* VCoPt2 (space group P4/mmm): r2SCAN bulk elastic modulus 219 GPa
* perovskite CaRhO3 (space group Pnma): r2SCAN bulk elastic modulus 185 GPa